First-principles data

Compound & Space group & System & Theory & Remark & Result \\
\hline
amorphous Al2O3 surface at a coverage of 7.2 OH per nm² & - & Cl atom (bonded to Si) of intact adsorbed Si(nPr)Cl3, surface concentration Γ = 0.90 nm⁻² & r2SCAN on r2SCAN+rVV10 geometries & one small patch, and a learned potential made the glass; the surface is metastable, as it has a lower form; at best metastable, as a reacted form is lower; a bond of the surface opens & Bader charge on Cl in the ground state -0.75 e; Bader charge on core-ionised Cl, counting the hole's positive charge 0.01 e; core-hole-induced increase in the adsorbate's Bader electron count (overestimates CT) 0.09 \\
t-HfO2 (112) slab in vacuum (P42/nmc, 8 cation layers) & - & indexed in a 3.6 × 3.6 × 5.2 Å basis, double-sided H2O adsorption, 3 per side per 36 Å² cell & PBEsol on r2SCAN+rVV10 geometries & not checked against measurements; it may have no barrier to the lower form; only metastable & total energy referenced to the bulk monoclinic (P21/c) crystal and isolated H2O molecules at T = 0 K 69.9 meV per cation \\
clean Co(0001) vs. amorphous SiO2 with 4.1 OH/nm² & - & initial uptake of trimethylaluminium with no inhibitor, at 10 Pa precursor & transition-state theory on rev-vdW-DF2//r2SCAN+rVV10 (no better than guessing on published processes) & this method missed its lab check on sticking probabilities; first steps on ideal surfaces, not a film's selectivity; one patch of a glass that a learned potential made; the limits are for a further step that takes 1 s or no time; the slab has a lower form; this approach missed its lab check on selectivity; uptake on Co(0001) may be too high & lower limit of the common logarithm of the Co(0001)-to-SiO2 uptake-rate ratio at 250 °C -2.3; lower limit of the common logarithm of the Co(0001)-to-SiO2 uptake-rate ratio at 350 °C -4.7; upper limit of log10(R_Co(0001)/R_SiO2) for uptake at 250 °C 0.0; upper limit of log10(R_Co(0001)/R_SiO2) for uptake at 350 °C 0.0 \\
bromine–niobium neutral-atom pair in isolation & - & for the lowest state found, signed by the polarity of the niobium end & scalar-relativistic r2SCAN & - & dipole moment μ at an interatomic distance of 0.3 Å -3.46 D; dipole moment μ at an interatomic distance of 0.35 Å 1.01 D; dipole moment μ at an interatomic distance of 0.4 Å 0.58 D; dipole moment μ at an interatomic distance of 0.45 Å 0.12 D; dipole moment μ at an interatomic distance of 0.5 Å -1.12 D; dipole moment μ at an interatomic distance of 0.6 Å -2.86 D \\
SiC (carborundum) & P63mc & interstitial Li at the (3,1) single Shockley stacking fault on the (0001) plane, 4H, Zhdanov sequence towards the Si face, q = +1 & HSE06 on r2SCAN geometries & not checked against measurements & ΔE_seg (most stable site in or adjacent to the polar fault vs. the side where the guest is lower in energy, < 0 if bound) 0.010 eV \\
decomposition of surface-bound CH3CH to surface-bound CH3 and CH on silicon-terminated tetragonal MoSi2(112) & - & - & rev-vdW-DF2 & not checked against measurements; the surface itself rearranges & ΔE_r (each adsorbed species calculated separately) -0.73 eV \\
aqueous-phase scission of the silicon–oxygen bond in Si(OSiH3)F2-OSiH3 (a molecular model for SiO2) by H2O2 (whose oxygen–oxygen bond stays intact) & - & associative attack at 1 molar etchant, with 3 more water molecules included explicitly & LC-ωPBE-D3(BJ)/SMD//B3LYP-D4 & this method missed its lab check; in ωB97M-V/SMD it lies below a neighboring minimum, so is no barrier from that side & Gibbs energy of activation for TS1 measured from the separated reactants (Si-O formation and H transfer, 25 °C) 52.4 kJ/mol \\
pristine (110) facet of Mo & - & ordered monolayer of the thiol C6H5F9S (R-SH → RS* + ½ H2, R = 1H,1H,2H,2H-perfluorohexyl) & rev-vdW-DF2 & not checked against measurements; a small difference, which magnifies errors & incremental reaction energy per added molecule (2.38 → 2.86 nm⁻², negative if exothermic) -3.0 eV; incremental reaction energy per added molecule (2.86 → 3.58 nm⁻², negative if exothermic) -2.5 eV \\
H out-diffusion at the Al-terminated θ-CuAl2(001) surface & - & the most weakly bound atom of an adsorbed layer of 9.6 H atoms/nm² (7 per cell), with the others left on the surface, from its most stable site up to 2.15 Å deep to that on the surface, no tunneling & rev-vdW-DF2 + harmonic transition-state theory & not checked against measurements; the saddle leads to a state with another adatom moved & rate constant at 200 °C expressed as log₁₀(k/s⁻¹) 9.5; rate constant at 300 °C expressed as log₁₀(k/s⁻¹) 10.2; rate constant at 400 °C expressed as log₁₀(k/s⁻¹) 10.7 \\
side-chain bond scission in cyclo[C(C(CH)(CH3))CCHC(CH3)(O)CHCH]* to form cyclo[C(C(C)(CH3))CCHC(CH3)(O)CHCH]* and H* on Ru(10-11) & - & - & rev-vdW-DF2 & - & breaking C-H bond distance at the TS 1.66 Å; imaginary frequency of the transition state (magnitude, rigid slab) 859 cm⁻¹; q_Bader(ads) at the TS -1.47 e; ZPE(TS) − ZPE(reactant state) -0.14 eV \\
hafnium adatom on a free-standing trigonal-prismatic (2H) MoSe2 monolayer & - & - & r2SCAN+rVV10 & such values missed their lab check & trap level E_t − E_v (2+/+) -0.32 eV; trap depth E_c − E_t (2+/+) 1.89 eV; CTL (+2/+1) w.r.t. vacuum -5.90 eV \\
the reaction Co(Me-amd)2* + H* → Co(Me-amd)* + HMe-amd* on Al/Co-terminated CoAl(110) & - & HMe-amd: N,N'-dimethylacetamidine, Me-amd: N,N'-dimethylacetamidinate & harmonic transition-state theory on r2SCAN+rVV10//rev-vdW-DF2 & the same calculation in rev-vdW-DF2 missed its lab check on barriers; the saddle has no imaginary mode on a rigid slab; the energy of spin polarization is rev-vdW-DF2's; the program warned about an electronic state; may be too high, as its change with spin is borrowed; the saddle is only one stage's, and another may be higher; DFT didn't follow the whole path; the slab's lower magnetic state isn't used & log10 of the forward reaction rate per site in s⁻¹ at unit coverages and 200 °C -13.1; log10 of the forward reaction rate per site in s⁻¹ at unit coverages and 300 °C -8.6; log10 of the forward reaction rate per site in s⁻¹ at unit coverages and 400 °C -5.5 \\
a 2-atom Co cluster on monolayer WS2 & - & - & r2SCAN+rVV10 & this method missed its lab check; reactions weren't searched for, so a lower one may exist & ΔE (surface-bond-breaking vs lowest-energy intact configuration) -1.09 eV \\
hydrogen interstitial in low-density a-InGaZnO4 with a density of 5.24 g cm⁻³ & - & no. of sampled sites that can trap electrons: 32, Fermi level position: CBM & HISS & a learned potential made the glass & sites stable in the +1 charge state, as a share of all sites 69 %; sites stable in the -1 charge state, as a share of all sites 31 % \\
gas-phase reaction NCCHO → HCN + CO & - & - & PBE0-D3(BJ) & - & TS imaginary mode frequency (absolute value) 1418 cm⁻¹; breaking C-H bond distance at the TS 1.103 Å; breaking C–C bond length in the transition state 2.244 Å; C-H bond length in the transition state (forming bond) 1.793 Å \\
sinoite (disilicon dinitride oxide) & - & vacancy-H pair (V_N–H_i), charge +1, spin 1/2, about C1 symmetry, nucleus: O with 2 Si at 1.60 to 1.66 Å, 1.6 Å from the atom with the most spin & DD-PBE0 on HSE06 geometries & this charge is never the stable one & ¹⁷O isotropic hyperfine coupling constant -53.9 MHz; ¹⁷O anisotropic HFCC A_aniso (A∥ = A_iso + 2A_aniso) -4.71 MHz; ¹⁷O quadrupolar coupling constant C_Q -5.57 MHz; site spin magnetisation (Voronoi-cell integration) 0.035 electrons \\
Li and Ga co-doped wurtzite ZnO (8.33% and 8.33% of cation sites, respectively) & - & zero stress, single Zn40Li4Ga4O48 SQS, homogeneous polarization switching via the nonpolar h-BN-like phase & r2SCAN+rVV10 & - & average relative displacement of anions and cations on polarization reversal 1.217 Å; Z* of an anion averaged over its travel -2.01 e \\
pristine tungsten (110) substrate & - & O atom (bonded to H and C, and to W of the surface) of intact adsorbed BuOH, surface concentration Γ = 0.88 nm⁻² & PBEsol ΔSCF on r2SCAN+rVV10 geometries & its lab check passed, but had no case like this & O 1s core-electron binding energy (CEBE) from E_F on a scale anchored to one measured line 533.54 eV \\
the gas-phase reaction Hf(CH2tBu)(NMe2)3 → Hf(NMe2)3 + CH2tBu & - & - & a collision-limit estimate on r2SCAN-D4//PBE0-D3(BJ) & not checked against measurements & maximum possible log10 k∞ at 200 °C, k∞ in s⁻¹ -11.6; maximum possible log10 k∞ at 300 °C, k∞ in s⁻¹ -6.0; maximum possible log10 k∞ at 400 °C, k∞ in s⁻¹ -2.1 \\
clean RuAl(110) slab & - & N atom (bonded to 2 C and Si, and to Ru of the surface; one of 2 alike) of intact adsorbed SiH(NMe2)3, surface concentration Γ = 1.00 nm⁻² & r2SCAN on r2SCAN+rVV10 geometries & at best metastable, as a reacted form is lower & Bader charge on N in the ground state -1.44 e \\
gas-phase reaction MoHCl3(thf)2 → MoCl2(thf)2 + HCl & - & thf: tetrahydrofuran & transition-state theory on PBE0-D3(BJ) & not checked against measurements; the products need a change of spin & common logarithm of the unimolecular rate coefficient in the high-pressure limit (s⁻¹), 200 °C -7.1; common logarithm of the unimolecular rate coefficient in the high-pressure limit (s⁻¹), 300 °C -3.4; common logarithm of the unimolecular rate coefficient in the high-pressure limit (s⁻¹), 400 °C -0.8 \\
LiNi2Sn & Fm-3m & r2SCAN structure & r2SCAN + SOC & the lattice has imaginary phonons at 295 K in one or more functionals & average Fermi velocity 6.20 ×10⁵ m/s \\
the reaction Rh(C2H5)* → Rh* + C2H5* on Al/Rh-terminated RhAl(110) & - & - & rev-vdW-DF2 & this method missed its lab check & activation energy (E_a) relative to the adsorbed reactant state 0.83 eV \\
a free-standing (011) film of 8 cation layers cut from monoclinic (P21/c) ZrO2 & - & with 1 H2O taken up on each face per 38 Å² cell & one-shot HSE06 on r2SCAN+rVV10 orbitals and geometries & this method missed its lab check; sensitive to the arrangement of H; the k-mesh can miss a band edge & bulk-referenced ionization potential (average of the two surfaces) 6.89 eV \\
CH3CH2OH* → CH2CH2OH* + H* on Co(0001) & - & - & harmonic transition-state theory on r2SCAN+rVV10//rev-vdW-DF2 & the same calculation in rev-vdW-DF2 missed its lab check on barriers & 200 °C forward rate constant, log10(k/s⁻¹) 3.4; 300 °C forward rate constant, log10(k/s⁻¹) 4.9; 400 °C forward rate constant, log10(k/s⁻¹) 5.9; log10 of the backward rate constant in site⁻¹ s⁻¹ at 300 °C and unit coverages 5.2; log10 of the reactive sticking probability at 300 °C -4.9 \\
amorphous In-Ga oxide (In:Ga = 3:1) & - & O atom (bonded to 3 In and 1 Ga at 1.92 to 2.33 Å), defect-free, quenched sample 1 & r2SCAN with semicore states & such values missed their lab check; a learned potential made the glass & NQCC C_Q for ¹⁷O 0.97 MHz \\
Re-on-Mo substitutional defect in unsupported monolayer 2H-MoS2 subjected to 2% equibiaxial compression & - & - & dielectric-dependent range-separated hybrid r2SCAN & such values missed their lab check & trap level E_t − E_v (+/0) 1.93 eV; trap depth E_c − E_t (+/0) 1.08 eV; CTL (+1/0) w.r.t. vacuum -4.64 eV; trap level E_t − E_v (0/-) 2.72 eV; trap depth E_c − E_t (0/-) 0.29 eV; CTL (0/-1) w.r.t. vacuum -3.85 eV \\
slab of hexagonal wurtzite AlN(0001) in contact on both sides with the B-terminated surface of short-circuited TiB2(0001) electrodes & - & 8 cation layers in the film, TiB2 (AlB2 prototype) strained to the film's in-plane lattice, sharp-interface monodomain model, layers indexed from tail to head of P & r2SCAN+rVV10 & not checked against measurements & cation–anion polar displacement along the film normal in cation plane 7 0.60 Å; cation–anion polar displacement along the film normal in cation plane 8 0.62 Å \\
wurtzite GaN with In on 16.7% of the cation sites & - & stress-free, one quasi-random Ga40In8N48 cell & r2SCAN meta-GGA & not checked against measurements & thickness coupling coefficient kt² 1.9 % \\
the gas-phase protolysis MoO2Br2 + HCOOH → MoO2(HCOO)Br + HBr & - & - & PBE0-D3(BJ)//ωB97X-D3(BJ) & the same calculation in ωB97M-V missed its lab check on activation energies; the saddle lies below the separated products & ΔH‡ (298 K, singlet path, vs. separated reactants) 35.0 kJ/mol \\
otherwise hydrogen-terminated Si(110) surface & - & band of the bend of H bonded to two Si (one mode per cell) at the reacting site after the step SiH3* → SiH* + H2(g) (at two bonded surface atoms (Ge-SiH3 and Ge-H)), slab model with a cell area of 1.3 nm² & GGA-PBEsol & not checked against measurements; the product may have lower forms; rough, from few k-points & absolute IR intensity A per cell (E ∥ surface, both directions summed) 930 km/mol \\
single Ni atom on freestanding monolayer 1H-MoTe2 with a V_Mo defect & - & activated state for permeation through the membrane & r2SCAN+rVV10 & - & atom-to-midplane distance of the sheet 0.12 Å; atoms-in-molecules (AIM) charge on Ni 0.08 e; m_Hirshfeld(Ni) 0.15 μ_B; total spin moment of the cell 2 μ_B; shortest Ni–Te interatomic distance 2.50 Å; deformation energy of the sheet 0.15 eV \\